Task: estimate the EAM (force field) result for monoclinic Pt₅Pd [#12].
Answer: volume 15.0 Å³ per atom